First-principles data

compound; space group; case; method; remark; surface formation energy [J m⁻²]
YSc2N3; P-3m1; (10-10) surface, 8.4 Å film; AM05; doubtful: it includes the strain energy of another functional's geometry; 3.3
Ga5As3Sb2 (0 1 0); Cm, monoclinic; 8.4 Å film; SCAN; doubtful: it includes the strain energy of another functional's geometry; 0.6
W2GeSi3 (0 1 0); Amm2, orthorhombic; 9.1 Å film; SevenNet-l3i5 (machine-learned potential); -; 1.6
W3Ge2Si4 (0 0 1); C2/m, monoclinic; 18.0 Å film; rSCAN; doubtful: it includes the strain energy of another functional's geometry; 2.8
Al2PSb (11-20); P3m1, trigonal; 12.3 Å film; LAK; doubtful: it includes the strain energy of another functional's geometry; 0.5
HgZn3S4 (0 1 0); Cm, monoclinic; 5.9 Å film; PBEsol+D3(BJ); doubtful: it includes the strain energy of another functional's geometry; 0.7
Sc4AlN5 (1 0 0); C2/m, monoclinic; 18.2 Å film; PET-OMat-S (machine-learned potential); -; 3.0
LiSnSb; Cmc21; (100) surface, 6.4 Å film; PBEsol; -; 0.4
CdHgZn2S4 (0 1 0); Cm, monoclinic; 3.9 Å film; PET-MAD-S 1.6 (machine-learned potential); -; 0.3
Ag2CuSn (1 0 0); Pmn21, orthorhombic; 4.6 Å film; PBEsol; -; 0.9
Cs2SnF6; P-3m1; (11-20) surface, 12.6 Å film; PBEsol; -; 0.3
hcp Li (0001); P63/mmc, hexagonal; 15.0 Å film; revPBE; doubtful: it includes the strain energy of another functional's geometry; 0.5